{"formula": "amorphous In-Ga-Zn oxide (In:Ga:Zn = 5:1:3)", "case": "O atom (neighbours Ga at 1.81 Å (which has 4 O), Zn at 1.92 Å (4 O), In at 2.11 Å (5 O); 2.8 Å from the defect) at an O vacancy (charge 0; the missing O was bonded to 2 In, 1 Ga and 1 Zn; nearest metals Ga at 1.8 Å, In at 2.1 Å, In at 2.1 Å, Zn at 2.5 Å and Ga at 3.5 Å), 1 eV broadening, energy scale calibrated to ZnO's measured peak", "xc": "r2SCAN with a full core hole", "remark": "such values missed their lab check; a learned potential made the glass", "X-ray absorption onset E_onset at the O K edge (0.25 Mb criterion) [eV]": 531.87, "O K-edge XAS centroid (528–548 eV) [eV]": 538.67, "O K-edge XANES peak energy (peak 1 of 3) [eV]": 534.4, "O K-edge absorption peak energy (2nd of 3 peaks) [eV]": 537.4, "energy of the 3rd of 3 peaks in the O K-edge XAS spectrum [eV]": 546.7}
{"formula": "Pd2Al3", "sg": "P-3m1", "case": "interstitial Pd", "xc": "RPBE + dilute-defect thermodynamics", "remark": "not checked against measurements", "effective defect formation energy in the stoichiometric compound at low temperature [eV]": 0.55}
{"formula": "Sn_Se defect in a free-standing 2H-MoSe2 monolayer", "xc": "r2SCAN+rVV10", "preferred charge state when the Fermi level lies at the middle of the band gap [e]": 0.00}
{"formula": "bare α-quartz SiO2(0001), closed by siloxane bridges", "case": "recoil ejection of O from the surface, kick 25° from the outward normal at a random open azimuth to the O atom, which has 2 O-Si bonds to the surface and is outermost, 1.44 nm² cell at 0 K", "xc": "DFT (r2SCAN)", "remark": "on a coarse k-mesh that may miss the band edges", "calculated slab band gap before the recoil [eV]": 6.59}
{"formula": "the gas-phase dissociative ionization e⁻ + Ir(MeCp)(chd) → Ir(chd) + MeCp⁺ + 2 e⁻", "case": "chd: 1,3-cyclohexadiene", "xc": "r2SCAN-D4//ωB97X-D3(BJ)", "remark": "not checked against measurements; a ground state's spin is unsure", "thermodynamic threshold (T = 0 K) [eV]": 13.03}
{"formula": "Cu2O(100) with 5.6 bridging OH per nm² (a model of copper's native oxide)", "case": "inhibitor layer of (dimethylamino)trimethylsilane (bound by SiMe3(NMe2) + H* → SiC3H9* + C2H7N), 1.43 nm² cell", "xc": "rev-vdW-DF2//r2SCAN+rVV10", "remark": "r2SCAN+rVV10 missed its lab check on layers' densities and losses", "incremental reaction energy per molecule from 0 to 0.7 molecules per nm² [eV]": -0.91, "incremental reaction energy per molecule from 0.7 to 1.4 molecules per nm² [eV]": -0.93, "incremental reaction energy per molecule from 1.4 to 2.1 molecules per nm² [eV]": -0.74, "incremental reaction energy per molecule from 2.1 to 2.8 molecules per nm² [eV]": -0.67, "incremental reaction energy per molecule from 2.8 to 3.5 molecules per nm² [eV]": 1.20}
{"formula": "AlN(10-10) (clean surface)", "case": "C atom (in C3H9Si; bonded to 3 H and Si, and to Al of the surface) of reacted SiMe3Cl (split into C3H9Si (on Al and N) and Cl (on Al)), θ = 1.08 nm⁻²", "xc": "HSE06 ΔSCF on r2SCAN+rVV10 geometries", "remark": "not checked against measurements; other products may be lower", "shift of the carbon 1s binding energy from that of carbon bonded to 3 H and one Si in trimethylsilyl chloride vapour [eV]": -0.42}
{"formula": "aqueous conversion of [TiF(OH)4]⁻ (trigonal bipyramidal, singlet) to [TiOF(OH)2(H2O)]⁻ (trigonal bipyramidal, singlet)", "case": "any H2O consumed or released counted as liquid water", "xc": "LC-ωPBE-D3(BJ)/SMD//B3LYP-D4 with no outer waters", "remark": "not checked against measurements", "ΔG° at 25 °C [kJ/mol]": 6.3}
{"formula": "clean W(110)", "case": "ZrCl4 adsorbed on a full inhibitor layer of butanethiol (bound by BuSH → C4H9* + S* + ½ H2; 2.7 per nm²), 1.48 nm² periodic slab model", "xc": "transition-state theory on rev-vdW-DF2//r2SCAN+rVV10", "remark": "not checked against measurements; with estimated vibrations", "activation energy for molecular desorption from the Arrhenius equation at 250 °C [eV]": 0.75, "lg(k_des/s⁻¹), molecular desorption, T = 150 °C": 8.7, "lg(k_des/s⁻¹), molecular desorption, T = 250 °C": 10.5, "lg(k_des/s⁻¹), molecular desorption, T = 350 °C": 11.6}
{"formula": "one manganese atom on an unsupported, defect-free monolayer of 1T-PtSe2", "case": "at the relaxed adatom position", "xc": "r2SCAN+rVV10", "remark": "this method missed its lab check", "distance from the sheet's mid-plane [Å]": 2.17}
{"formula": "underdense amorphous InGaZnO4 of density 5.24 g/cm³", "case": "In atom (bonded to 5 O at 2.05 to 2.28 Å), quenched structure 3, no defects", "xc": "DFT (r2SCAN)", "remark": "such values missed their lab check, which had only other elements; a learned potential made the glass", "¹¹⁵In C_Q [MHz]": 207, "electric field gradient asymmetry parameter": 0.49}
{"formula": "AlH adsorbed on Al/Co-terminated CoAl(110)", "xc": "optB88-vdW//rev-vdW-DF2", "remark": "the same calculation in rev-vdW-DF2 missed its lab check", "ΔEf vs. Al(s) and H2(g) [eV]": -1.11}
{"formula": "the reaction MoOBr2* → MoBr2* + O* on Si-terminated Mo3Si(110)", "xc": "r2SCAN+rVV10//rev-vdW-DF2", "remark": "the same calculation in rev-vdW-DF2 missed its lab check", "activation energy from the adsorbed reactant [eV]": 0.56}
{"formula": "amorphous In-Ga-Zn oxide (In:Ga:Zn = 5:1:6)", "case": "In atom (with a share of the trapped electrons; neighbours O at 2.09, 2.25 and 2.32 Å; H at 2.21 Å; nearest metal In at 2.88 Å; 1.92 Å from the defect) at an O vacancy holding one H (charge -1; as H on metal; the missing O was bonded to 3 In; nearest metals In at 1.9 Å, In at 2.2 Å, In at 2.4 Å, In at 2.5 Å and Ga at 3.6 Å)", "xc": "HSE06 ΔSCF on r2SCAN geometries", "remark": "not checked against measurements; a learned potential made the glass; it may ionize in a larger cell; metals trap two of the electrons, and in HSE06 such forms are almost never as stable as charge +1; includes a lasting rearrangement of the glass; without the cell's charged background, about 0.2 eV higher per unit of positive charge", "In 3d XPS binding energy shift vs. the mean over In atoms in the defect-free film [eV]": -0.15}
{"formula": "amorphous mixed oxide of indium, gallium and zinc in the atomic proportions 1:1:2", "case": "O atom (bonded to 1 In, 1 Ga and 2 Zn; 3.56 Å from the defect) at an O vacancy holding two H (charge +2; as one H on metal and a hydroxyl; the missing O was bonded to 2 In and 2 Zn; nearest metals In at 2.0 Å, Zn at 2.5 Å, In at 2.8 Å, Zn at 3.1 Å and Zn at 3.5 Å)", "xc": "DFT (r2SCAN)", "remark": "not checked against measurements; a learned potential made the glass; without the cell's charged background, about 0.2 eV higher per unit of positive charge; with the core hole its sign may differ", "O 1s binding energy shift in the initial-state approximation, relative to the O mean in the pristine film [eV]": 0.81, "initial-state contribution to the O 1s binding energy shift, referenced to the same atom with no defect present [eV]": 0.13}
{"formula": "extra La atom in amorphous fluorosilicate glass (SiOF) with 7% F", "case": "charge q = +3, EF − E_VBM = Eg/2, mean of the per-cell minimum-energy sites", "xc": "DD-PBE0 on r2SCAN geometries", "remark": "not checked against measurements; the glass is a bond-switching model", "insertion energy relative to an isolated La atom [eV]": -5.43}
{"formula": "monoclinic WO3", "sg": "P21/c", "case": "Sb(W) defect", "xc": "DD-RSH-CAM", "remark": "this method missed its lab check on levels", "ZPL energy for electron capture by the 0 charge state [eV]": 2.08, "lattice relaxation energy for electron capture by the 0 charge state [eV]": 1.65, "mean phonon energy ħω for electron capture at q = 0 [meV]": 56, "lower-bound Huang-Rhys factor for capture of an electron by the defect with charge 0": 29.3, "classical CC-diagram barrier to nonradiative electron trapping by a defect of charge 0 [eV]": 0.03}
{"formula": "Zn/Sn co-substituted wurtzite GaN with cation-site fractions of 8.33% Zn and 8.33% Sn", "case": "stress-free, Ga40Zn4Sn4N48 SQS supercell, one configuration, monodomain", "xc": "hybrid DFT (HSE06)", "remark": "not checked against measurements", "e33 [C/m²]": 0.88, "e31 [C/m²]": -0.45, "e15 [C/m²]": -0.31, "e31,eff of a substrate-clamped thin film [C/m²]": -0.69}
{"formula": "surface-hydroxylated m-ZrO2(-111) (4.5 OH_br/nm²)", "case": "O atom (bonded to Mo, and to Zr of the surface) of intact adsorbed MoO2Cl2, θ = 0.75 nm⁻²", "xc": "r2SCAN ΔSCF on r2SCAN+rVV10 geometries", "remark": "its lab check passed, but had no case like this; a bond of the surface opens", "oxygen 1s ionisation energy referred to the adsorbate-free surface's vacuum level after calibration against a single measured line [eV]": 535.61, "O 1s binding energy shift relative to the substrate peak [eV]": 0.95, "O 1s XPS shift due to initial-state effects, measured from the substrate's own peak [eV]": 1.22, "O 1s XPS shift due to final-state effects, measured from the substrate's own peak [eV]": -0.27}
{"formula": "amorphous mixed oxide of indium, gallium and zinc in the atomic proportions 2:1:1", "case": "H atom (neighbours Ga at 1.53 Å (which has 3 O); nearest O at 2.14 and 2.80 Å) at an O vacancy holding one H (charge -1; as H on metal; the missing O was bonded to 1 Ga and 2 Zn; nearest metals Zn at 1.6 Å, Ga at 1.6 Å, Zn at 2.2 Å, Zn at 2.6 Å and In at 3.3 Å)", "xc": "DFT (r2SCAN)", "remark": "such values missed their lab check, which had only other elements; a learned potential made the glass; the structure isn't a minimum in HSE06; it may ionize in a larger cell; metals trap two of the electrons, and in HSE06 such forms are almost never as stable as charge +1", "NQCC C_Q for ²H [MHz]": 0.080, "electric field gradient asymmetry parameter": 0.11}
{"formula": "perovskite-type CaHfO3", "case": "coherent (110) layer, biaxial misfit strain um = -2%, Pnma phase", "xc": "DD-PBE0 on r2SCAN+rVV10 geometries", "remark": "not checked against measurements", "calculated electronic band gap [eV]": 6.67}
{"formula": "cubic Hf3N4", "sg": "I-43d", "xc": "rev-vdW-DF2", "remark": "not checked against measurements", "ΔGf(200 °C) from Hf(s) and N2(g, 1 bar), harmonic approximation [eV atom⁻¹]": -1.456, "ΔGf(300 °C) from Hf(s) and N2(g, 1 bar), harmonic approximation [eV atom⁻¹]": -1.402, "ΔGf(400 °C) from Hf(s) and N2(g, 1 bar), harmonic approximation [eV atom⁻¹]": -1.348}
{"formula": "gaseous bis(tert-butylimido)bis(dimethylamido)tungsten (W(NtBu)2(NMe2)2)", "case": "C atom (bonded to 3 H and N; one of 4 alike), isolated molecular species", "xc": "r2SCAN ΔSCF on r2SCAN+rVV10 geometries", "remark": "its lab check passed, but lacked some of these elements", "EB(C 1s) (E_vac = 0, calibrated to one experimental line) [eV]": 290.86, "C 1s BE shift from C with 4 bonded H neighbors in CH4 vapor [eV]": 0.02, "C 1s binding-energy shift excluding final-state relaxation, relative to C coordinated to 4 H in gaseous CH4 [eV]": 1.01, "C 1s core-level shift minus its initial-state part, relative to C bonded to 4 H in gas-phase CH4 [eV]": -0.99}
{"formula": "gaseous SiOClBr", "case": "name: bromochlorooxosilicon", "xc": "CCSD(T)//ωB97X-D3(BJ)", "ionization energy without geometry relaxation [eV]": 11.16, "adiabatic IP [eV]": 10.60}